Computed values

1. SmBi3 [Pm-3m], (211) surface: r2SCAN+rVV10 electron work function 4.04 eV
2. Ag$_{2}$AuRhS$_{4}$ [Pbam], temperature: 300: Boltzmann equation in PET-MAD, on a structure that the potential relaxed and DFT didn't wave-like tunneling fraction of κ$_{L}$ at 300 K from the Boltzmann transport equation with a machine learning potential 1.77 %, fraction of the scattering of heat-carrying phonons arising from four-phonon (4ph) processes at 300 K in a Boltzmann transport calculation with a machine learning interatomic potential (MLIP) 11.8 %, phonon MFP at 50% of cumulative κ$_{L}$ at 300 K from the Boltzmann transport equation with an MLIP 23.9 nm, lattice thermal conductivity along the a axis at 300 K from the Boltzmann transport equation with a machine learning interatomic potential 4.50 W/m-K, b-axis lattice thermal conductivity at 300 K (machine-learned interatomic potential, phonon BTE) 2.73 W/m-K, MLIP-based BTE lattice thermal conductivity along c at 300 K 10.86 W/m-K
3. CaMg [Pm-3m], spin-orbit: if heavy: r2SCAN ρ(300 K) for 8 nm × 8 nm wire (r2SCAN, SOC-corrected where applicable) 16.8 uOhm cm, weight resistivity due to phonon scattering (T = 300 K) 14.5 μΩ cm g/cm³
4. PH$_{7}$ClF$_{3}$ [P1]: r2SCAN+rVV10 volume per atom 10.8 Å3/atom
5. Dy$_{5}$AsSe$_{5}$ [C2/m]: r2SCAN+rVV10 volume per atom 25.5 Å3/atom
6. Sc2ZnB6 [Pbam]: PBEsol ρ(300 K) 17.3 uOhm cm
7. Li$_{2}$CuTiO$_{4}$ [C2/m]: r2SCAN+U (remark: without LO-TO splitting) ω$_{max}$(Γ) 643 cm-1
8. Sc$_{3}$O [P6$_{3}$22]: r2SCAN computed E$_{gap}$ 0.00 eV
9. ScHfCo$_{4}$ [F-43m], without spin polarization: r2SCAN shear modulus G 89.2 GPa, modulus of elasticity 232 GPa
10. MgTa$_{3}$N$_{4}$ [P6$_{3}$/mmc], start: r²SCAN: G0W0@r2SCAN hot-electron lifetime at 2 eV (G0W0) 8.7 fs, λ$_{IMFP}$ of electrons at an energy of 2 eV (G0W0) 3.8 nm, G0W0 quasiparticle lifetime of holes 2 eV below the Fermi level 2.9 fs, G0W0 hole inelastic mean free path at 2 eV 0.6 nm, λ$_{IMFP}$ of electrons at an energy of 5 eV (G0W0) 0.8 nm
11. LaCu$_{7}$O$_{12}$ [Im-3]: r2SCAN+U mass density 6.62 g/cm3, decomposition energy (negative if stable) 83 meV atom⁻¹
12. kyanite-type Al$_{2}$GeO$_{5}$: HSE06 computed smallest direct gap 6.16 eV, mass density 4.43 g/cm3, decomposition energy (negative if stable) -17 meV atom⁻¹